Computed values

Mg2HgCd2Au2I12 in P21/m; r2SCAN; net moment 0.00 μB per atom
Li2AgSb in Cmcm; r2SCANh; net moment 0.00 μB per atom
MgNi4P2 in P42/mnm; r2SCAN; net moment 0.00 μB per atom
Ho2 Ru2 Sc1 Si3 in Amm2; r2SCAN (remark: 4f moments left out); net moment 0.00 μB per atom